{"compound": "CoAl", "space_group": "P213", "system": "on the lattice of PtAl", "method": "r²SCAN", "magnetic moment per atom [Bohr magnetons per atom]": 0.54}
{"compound": "CdMoN2", "space_group": "P63mc", "system": "-1.5% uniaxial strain along [0001]", "method": "revTPSS", "calculated bandgap energy [eV]": 0.00}
{"compound": "VW3Se5Te3", "space_group": "P3m1, No. 156", "method": "GGA-PBEsol", "remark": "doubtful: it includes the strain energy of another functional's geometry", "enthalpy of formation [eV/atom]": -0.19}
{"compound": "plutonium rhodium silicide (PuRh2Si2)", "space_group": "I4/mmm, No. 139", "system": "(100) in-plane biaxial strain of +3%", "method": "PBEsol+SOC", "remark": "not the ground state", "magnetic moment per atom [Bohr magnetons per atom]": 0.97}